Simulation summary

amorphous In-Ga-O with In:Ga = 2:1, O atom (bonded to 2 In and 2 Ga at 1.88 to 2.38 Å), quenched structure 1, no defects; r2SCAN (remark: such values missed their lab check; a learned potential made the glass); ¹⁷O quadrupole coupling constant (C_Q): -2.07 MHz; electric field gradient asymmetry parameter: 0.17
cyclo[CH2CH2CH2CH2CH2]* → cyclo[CH2CH2CH2CH2CH]* + H* on the Si-terminated (110) surface of Mo3Si; RPBE//rev-vdW-DF2 (remark: the barrier may be too low, as DFT didn't follow the whole path); apparent activation energy relative to the gas-phase reactant: 1.54 eV
isolated Rh⁰–Ba⁰ atom pair, lowest electronic state found, relative to the separated-atom limit; scalar-relativistic PBE0 (remark: not checked against measurements); interaction potential at an internuclear distance of 1.4 Å: 36.69 eV; interaction potential at an internuclear distance of 1.5 Å: 21.03 eV; interaction potential at an internuclear distance of 1.6 Å: 11.09 eV; interaction potential at an internuclear distance of 1.8 Å: 1.014 eV; interaction potential at an internuclear distance of 2 Å: -2.443 eV; interaction potential at an internuclear distance of 2.2 Å: -3.159 eV
reaction Zn(C2H5)(dmap)* → Zn(dmap)* + C2H5* on Ni(111), dmap: 1-dimethylamino-2-propoxide; harmonic transition-state theory on optB88-vdW//rev-vdW-DF2 (remark: the same calculation in rev-vdW-DF2 missed its lab check on barriers); log10 k_fwd (s⁻¹) at 200 °C: 8.8; log10 k_fwd (s⁻¹) at 300 °C: 9.4; log10 k_fwd (s⁻¹) at 400 °C: 9.8; log10 of the reverse rate coefficient in s⁻¹ per surface site at 300 °C, for unit coverages of the reacting species: 8.3; reactive sticking coefficient at 300 °C (log10): 0.0
non-crystalline Si3N4 with 4.3 surface NH2 and 4.3 surface NH per square nanometer, full inhibitor layer of pyrrole (bound by pyrrole → C4H4N* + H*, opening a bond of the surface), grafting density 1.7 molecules/nm², 1.16 nm² simulation cell; ωB97M-V//r²SCAN+rVV10 (remark: r2SCAN+rVV10 missed its lab check on layers' densities and losses; one more molecule would fit; one patch of a glass that a learned potential made; sensitive to the site; the slab has a lower form; this layer may not form); average reaction energy per molecule: -1.60 eV; reaction energy for re-adsorption of the most weakly bound molecule: -1.18 eV
a-HfSiO4, one Ne atom, TS geometry, bottleneck site of one supercell, within a ring formed by 4 Hf, 2 Si and 6 O atoms, centred 1.99 Å from the closest atom of the undistorted network, shortest contact Ne···O = 2.41 Å; r²SCAN+rVV10 (remark: a learned potential made the glass); neon partial charge from Bader analysis: -0.04 e; largest single-atom displacement of the glass network: 0.43 Å; ΔE_strain of the amorphous host: 0.19 eV
AlHBr2 adsorbate on the Al/Sc-terminated Al3Sc(111) facet; r²SCAN+rVV10//rev-vdW-DF2 (remark: the same calculation in rev-vdW-DF2 missed its lab check on binding energies; some starts fell apart, so it may be short-lived); G_ads (harmonic), 10 Pa, 200 °C: -0.73 eV; G_ads (harmonic), 10 Pa, 300 °C: -0.48 eV; G_ads (harmonic), 10 Pa, 400 °C: -0.24 eV
diffusion of the interstitial N along the Σ3 (111)[1-10] symmetric tilt grain boundary in CsCl-type RuAl; PBEsol (remark: not checked against measurements); energy change on moving the defect from bulk RuAl to the boundary (negative if energetically favourable): 0.20 eV
monoclinic AlCu in C2/m, No. 12, Cu self-interstitial (Cu_i), cell_angle_beta 125; r2SCAN (remark: not checked against measurements; the path runs obliquely to this direction); ΔV_m along a: 5.3 Å^3; Vineyard prefactor for migration along a: 4.4 THz; absolute value of the saddle-point imaginary phonon frequency for diffusion along a: 2.3 THz
trigonal Al3Ni2 in P-3m1, No. 164, (01-11) surface plane, outer planes as cut: Al/Ni/Al/Ni at depths of 0.0/0.4/0.9/1.4 Å, axes: 4.0 × 4.0 × 4.9 Å; optB88-vdW//rev-vdW-DF2 (remark: not checked against measurements); E_surf: 1.7 J/m2
a-Al2O3, reaction Al-O + HBr → Al-Br + H-O of one molecule with one Al-O bond, single typical site: bond length 1.74 Å, Al under attack with 4 O neighbors, departing O with 3 Al neighbors and angles to the bond of 114° and 116°; r²SCAN+rVV10 (remark: a learned potential made the glass; other bonds change too; the highest of 2 saddles; the attacked bond doesn't fully break; a higher saddle may lie on the way; the search may have missed a lower form); ZPE correction to the barrier measured from the separated reactants (free gas and empty glass): 0.01 eV
the gas-phase protolysis Rh(Me-amd)(CO)2 + HCOOH → Rh(HCOO)(CO)2 + HMe-amd, HMe-amd: N,N'-dimethylacetamidine, Me-amd: N,N'-dimethylacetamidinate; PW6B95-D3(BJ)//ωB97X-D3(BJ) (remark: the same calculation in ωB97M-V missed its lab check on transition metals' reaction enthalpies); H(products) − H(reactants) at 298 K: 12.4 kJ/mol
amorphous oxide with a metal composition of In:Ga:Zn = 3:2:1, O atom (neighbours Zn at 2.01 Å (which has 4 O), In at 2.14 Å (6 O), In at 2.16 Å (5 O), Ga at 2.32 Å (4 O); 2.41 Å from the defect) at an O vacancy (charge +1; the missing O was bonded to 1 In, 1 Ga and 2 Zn; nearest metals Ga at 1.9 Å, Zn at 2.2 Å, Zn at 2.2 Å, In at 2.4 Å and In at 3.5 Å); LAK on r²SCAN geometries (remark: not checked against measurements; a learned potential made the glass; it may ionize in a larger cell; this form is never the stable one in HSE06); ¹⁷O a_iso: -85.0 MHz; smallest-magnitude principal value of the ¹⁷O hyperfine tensor: -70.0 MHz; intermediate-magnitude principal component of the oxygen-17 hyperfine interaction: -71.0 MHz; largest-magnitude principal value of the ¹⁷O hyperfine tensor: -116 MHz
amorphous In-Ga oxide (In:Ga = 1:5), O atom (neighbours Ga at 1.82 Å (which has 4 O), Ga at 1.87 Å (4 O), Ga at 1.91 Å (3 O); 2.91 Å from the defect) at an O vacancy (charge +1; the missing O was bonded to 4 Ga; nearest metals Ga at 1.9 Å, Ga at 2.1 Å, Ga at 2.4 Å, Ga at 2.4 Å and Ga at 3.2 Å); HSE06 on r²SCAN geometries (remark: a learned potential made the glass; this form is never the stable one in HSE06); spin-up minus spin-down s-electron count in the atomic PAW sphere: 0.009 electrons; p component of the local spin magnetization in the PAW sphere: 0.044 electrons
cubic Mo (molybdenum) in Im-3m, No. 229, uniaxial strain ⊥ (100), zero transverse strain; r2SCAN; minimum eigenvalue of the acoustic tensor at 6% tensile strain: 75.3 GPa; minimum eigenvalue of the acoustic tensor at 9% tensile strain: 58.3 GPa
gas-phase cleavage of the parent ion FeOF⁺ into the fragment ion FeO⁺ and atomic F; ωB97M-V//ωB97X-D3(BJ) (remark: not checked against measurements; the double hybrid and the other functionals disagree; a ground state's spin is unsure); E_diss at 0 K: 2.76 eV
antipolar orthorhombic (Pbca) Hf0.5Zr0.5O2, clamped to the polar phase's (001) plane at -3% biaxial strain, in its own lowest orientation, one quasi-random Hf16Zr16O64 cell; PBEsol (remark: not checked against measurements); calculated VBM–CBM gap: 4.0 eV
bixbyite indium oxide in Ia-3, No. 206, Mn at the In position (Mn_In), charge 0, spin 2, on the In site with 6 O at a mean 2.19 Å, about C2 symmetry, nucleus: Mn with 6 O at 1.93 to 2.30 Å, part of the defect and with the most spin; PBEsol on HSE06 geometries; integrated spin magnetization in the atom's Voronoi volume: 3.570 electrons
amorphous Ta2O5 with 4.7 OH per nm², bis(ethylcyclopentadienyl)ruthenium adsorbed on a full inhibitor layer of acetic acid (bound by AcOH + OH* → C2H3O2* + H2O; 3.9 per nm²), 1.27 nm² cell; ωB97M-V//r²SCAN+rVV10 (remark: not checked against measurements; one patch of a glass that a learned potential made; the slab has a lower form); energy change on adsorption of the intact molecule (negative if bound): -0.94 eV
gaseous InMe(iBu)⁻, singlet, anion of: isobutyl(methyl)indium; ωB97X-D3(BJ); min. In-C distance (centre to ligand): 2.283 Å; max. central atom-ligand distance d(In-C): 2.289 Å; ∠C–In–C: 92 °
isolated system of two neutral helium atoms, classical trajectories on the repulsive branch of the lowest potential curve found, at the stated c.m. energy; scalar-relativistic ωB97M-V (remark: the same calculation in r2SCAN missed its lab check on noble gases' repulsion below 80 eV); momentum-transfer cross section at 100 eV: 0.307 Å²; momentum-transfer cross section at 300 eV: 0.0824 Å²
clean W(110), tetrakis(dimethylamido)molybdenum adsorbed on a full inhibitor layer of aniline (bound by aniline → C6H6N* + ½ H2; 2.0 per nm²), less one molecule per cell,, 1.48 nm² supercell, gas pressure 10 Pa; transition-state theory on rev-vdW-DF2//r²SCAN+rVV10 (remark: not checked against measurements; with estimated vibrations); log₁₀ of the equilibrium fractional surface coverage of the undissociated molecule at 250 °C, reactions excluded: 0.0
Cu2O(100) with 5.6 bridging OH per nm² (a model of copper's native oxide), reaction [C2H5O]* + Ru(EtCp)2 → EtCp* + [C2H5O]Ru(EtCp) (Ru(EtCp)2 = bis(ethylcyclopentadienyl)ruthenium) at a full inhibitor layer of ethanol (bound by EtOH + OH* → C2H5O* + H2O; 5.6 per nm²), 1.43 nm² cell, gas at 10 Pa; transition-state theory on rev-vdW-DF2//r²SCAN+rVV10 (remark: not checked against measurements; from a constrained structure, not a true saddle; the final products' energy is unknown; with estimated vibrations); log10(net TOF / s⁻¹) at 150 °C, without competing reactions: -64.3; log10(net TOF / s⁻¹) at 250 °C, without competing reactions: -52.1; log10(net TOF / s⁻¹) at 350 °C, without competing reactions: -43.7
product complex of the gas-phase silylation Rh(hfac)(CO)2 + SiH4 → Rh(SiH3)(CO)2 + Hhfac, singlet; Hhfac: hexafluoroacetylacetone (enol), hfac: hexafluoroacetylacetonate; ωB97X-D3(BJ); Rh-O bond length (bond that breaks during the reaction): 2.96 Å; Mayer bond order of the Rh–O bond broken in the reaction: 0.07; H-Si bond length (bond that breaks during the reaction): 5.05 Å; Mayer bond order of the H–Si bond broken in the reaction: 0.00; Rh-Si bond distance (bond that forms during the reaction): 2.38 Å; Mayer bond order of the new Rh–Si bond made by the reaction: 0.84